La4SeSO12 (space group C2) / AM05 (remark: doubtful: it includes the strain energy of another functional's geometry) / excess enthalpy over a mechanical mixture of C2/c La2SO6 and C2/c La2SeO6: 2.797 meV atom⁻¹